{"formula": "Nb3MoTe8", "sg": "No. 6", "xc": "r²SCAN+rVV10", "mean Bader effective charge QB of Nb [e]": 1.20, "mean Bader effective charge QB of Mo [e]": 0.68, "mean Bader effective charge QB of Te [e]": -0.53}
{"formula": "C15H10Br2ClHgN3O", "sg": "No. 2", "xc": "r²SCAN+rVV10", "mean Bader effective charge QB of Hg [e]": 0.75, "mean Bader effective charge QB of C [e]": 0.28, "mean Bader effective charge QB of O [e]": -1.22, "mean Bader effective charge QB of N [e]": -1.31, "mean Bader effective charge QB of H [e]": 0.13, "mean Bader effective charge QB of Br [e]": -0.40}
{"formula": "Rb4PuO4", "sg": "No. 12", "xc": "r²SCAN+rVV10", "mean Bader effective charge QB of Rb [e]": 0.68, "mean Bader effective charge QB of Pu [e]": 2.46, "mean Bader effective charge QB of O [e]": -1.24}
{"formula": "ZrTi2Fe3", "sg": "No. 123", "xc": "DFT (r2SCAN)", "mean Bader effective charge QB of Zr [e]": 1.19, "mean Bader effective charge QB of Ti [e]": 1.18, "mean Bader effective charge QB of Fe [e]": -1.18}
{"formula": "PbSe", "sg": "Pm-3m", "xc": "r²SCAN+rVV10", "mean Bader effective charge QB of Pb [e]": 0.92, "mean Bader effective charge QB of Se [e]": -0.92}
{"formula": "Cu5Sn2Te7", "sg": "No. 5", "xc": "r²SCAN+rVV10", "mean Bader effective charge QB of Cu [e]": 0.20, "mean Bader effective charge QB of Sn [e]": 0.74, "mean Bader effective charge QB of Te [e]": -0.35}
{"formula": "Mg5Zn6Al", "sg": "No. 71", "xc": "DFT (r2SCAN)", "mean Bader effective charge QB of Mg [e]": 1.55, "mean Bader effective charge QB of Zn [e]": -1.39, "mean Bader effective charge QB of Al [e]": 0.63}
{"formula": "K2CuVSe4", "sg": "No. 70", "xc": "r²SCAN+rVV10", "mean Bader effective charge QB of K [e]": 0.83, "mean Bader effective charge QB of Cu [e]": 0.38, "mean Bader effective charge QB of V [e]": 1.40, "mean Bader effective charge QB of Se [e]": -0.86}
{"formula": "Nb3GeC2", "sg": "No. 194", "xc": "DFT (r2SCAN)", "mean Bader effective charge QB of Nb [e]": 1.51, "mean Bader effective charge QB of Ge [e]": -0.84, "mean Bader effective charge QB of C [e]": -1.84}
{"formula": "Hf2ON2", "sg": "P2/c", "xc": "DFT (r2SCAN)", "mean Bader effective charge QB of Hf [e]": 2.51, "mean Bader effective charge QB of O [e]": -1.42, "mean Bader effective charge QB of N [e]": -1.80}
{"formula": "MnPd4In", "sg": "No. 12", "xc": "DFT (r2SCAN)", "mean Bader effective charge QB of Mn [e]": 0.90, "mean Bader effective charge QB of Pd [e]": -0.40, "mean Bader effective charge QB of In [e]": 0.70}
{"formula": "La2NiPdP2", "sg": "No. 187", "xc": "DFT (r2SCAN)", "mean Bader effective charge QB of La [e]": 1.61, "mean Bader effective charge QB of Ni [e]": -0.31, "mean Bader effective charge QB of Pd [e]": -0.61, "mean Bader effective charge QB of P [e]": -1.15}
{"formula": "Fe3Pd3Pt2", "sg": "No. 47", "xc": "DFT (r2SCAN)", "mean Bader effective charge QB of Fe [e]": 0.78, "mean Bader effective charge QB of Pd [e]": -0.28, "mean Bader effective charge QB of Pt [e]": -0.75}
{"formula": "CsRb2TiF7", "sg": "P4/mbm", "xc": "DFT (r2SCAN)", "mean Bader effective charge QB of Cs [e]": 0.93, "mean Bader effective charge QB of Rb [e]": 0.91, "mean Bader effective charge QB of Ti [e]": 2.53, "mean Bader effective charge QB of F [e]": -0.76}
{"formula": "Cs3AuF6", "sg": "P4/mnc", "xc": "DFT (r2SCAN)", "mean Bader effective charge QB of Cs [e]": 0.92, "mean Bader effective charge QB of Au [e]": 1.53, "mean Bader effective charge QB of F [e]": -0.71}
{"formula": "Mg2NiSn2", "sg": "No. 12", "xc": "DFT (r2SCAN)", "mean Bader effective charge QB of Mg [e]": 1.53, "mean Bader effective charge QB of Ni [e]": -1.36, "mean Bader effective charge QB of Sn [e]": -0.85}